Computed values

PBEsol ΔSCF on r2SCAN+rVV10 geometries gives a surface Hf atom (bonded to 6 O; 1.5 Å below the adsorbate-free surface's top heavy atom) beside reacted Zr(NMe2)4 (turned into C8H26N4Zr (with H2 from the slab, on O)) on hydroxylated monoclinic HfO₂(001) surface (7.6 bridging OH/nm²) (at a coverage of 0.95/nm²) (remark: its lab check passed, but had no case like this; other products may be lower; less sure for a transition metal in a compound) a Hf 4f7/2 chemical shift referenced to the substrate's own Hf 4f7/2 line of -0.31 eV.